[r2SCAN+rVV10 with HSE06 band edges] Sr(0001) (P6_3/mmc)/PbF2(111) (Fm-3m) (remark: this method failed a lab check: a barrier's change between two metals on one substrate): electron barrier = 0.876 eV, hole barrier = 4.55 eV
[r2SCAN+rVV10 with HSE06 band edges] I4/m Nb5Se4(110) on C2/m AlWO4(20-1) (remark: this method failed a lab check: a barrier's change between two metals on one substrate): electron barrier = 0.332 eV, hole barrier = 2.00 eV
[r2SCAN with HSE06 band edges] Sc5Si3/Ge(110) contact: electron barrier = 0.434 eV, hole barrier = 0.219 eV
[r2SCAN+rVV10 with HSE06 band edges] Ag(111) on ZnTiO3(10−14) (ilmenite structure): electron barrier = 1.29 eV
[r2SCAN with HSE06 band edges] TaSi2/AlGaSb2(110) contact (remark: this method failed a lab check: a barrier's change between two contacts on one III–V crystal; this method failed a lab check: a barrier's change between two nitrides or other such compounds on Si or Ge): electron barrier = 0.362 eV, hole barrier = 0.486 eV
[r2SCAN+rVV10 with HSE06 band edges] P63/mmc C(0001) on P21/c CaTiSiO5(100) (remark: this method failed a lab check: a barrier's change between two metals on one substrate): electron barrier = 0.911 eV, hole barrier = 3.83 eV
[r2SCAN+rVV10 with HSE06 band edges] Pm-3m NdZn(110) on P63mc ZnO(11-20) (remark: this method failed a lab check: a barrier's change between two metals on one substrate; 4f levels left out): electron barrier = -0.0767 eV, hole barrier = 2.60 eV
[r2SCAN+rVV10 with HSE06 band edges] LiGa(111) (Fd-3m)/K2O(111) (Fm-3m) (remark: this method failed a lab check: a barrier's change between two metals on one substrate): electron barrier = 0.951 eV, hole barrier = 2.26 eV
[r2SCAN with HSE06 band edges] Na/AlGaAs2(110) contact (remark: this method failed a lab check: a barrier's change between two contacts on one III–V crystal; this method failed a lab check: a barrier's change between two nitrides or other such compounds on Si or Ge): electron barrier = 0.620 eV, hole barrier = 1.12 eV
[r2SCAN+rVV10 with HSE06 band edges] Pm-3m SrTl(110) on P-4m2 InGaP2(100) [zincblende (110)] (remark: this method failed a lab check: a barrier's change between two metals on one substrate): electron barrier = 0.921 eV, hole barrier = 0.859 eV
[r2SCAN+rVV10 with HSE06 band edges] Pd(110) (Fm-3m)/Mg2GeO4(110) (Fd-3m) (remark: this method failed a lab check: a barrier's change between two metals on one substrate): electron barrier = 2.28 eV, hole barrier = 2.97 eV
[r2SCAN with HSE06 band edges] ScSi on AlAs(001) (remark: this method failed a lab check: a barrier's change between two contacts on one III–V crystal; this method failed a lab check: a barrier's change between two nitrides or other such compounds on Si or Ge): electron barrier = 0.683 eV, hole barrier = 1.31 eV